formula & system & functional & remark & Ga 2p3/2 BE shift from the substrate signal [eV] & Ga 2p3/2 XPS shift due to initial-state effects, measured from the substrate's own peak [eV] & core-hole screening contribution to the Ga 2p3/2 BE shift relative to the substrate signal [eV] \\
\hline
(010)-oriented β-Ga2O3 with a hydroxylated surface (terminal OH: 5.8 × 10¹⁴ cm⁻², bridging OH: 5.8 × 10¹⁴ cm⁻²) & surface Ga atom (bonded to 5 O, and to Cl of the adsorbate; 1.8 Å below the adsorbate-free surface's top heavy atom) beside reacted SiMe3Cl (split into C3H9Si (on O) and Cl (on Ga)), areal coverage of 0.73 per square nanometer & r2SCAN ΔSCF on r2SCAN+rVV10 geometries & its lab check passed, but had no case like this; other products may be lower & 0.03 & -0.08 & 0.11 \\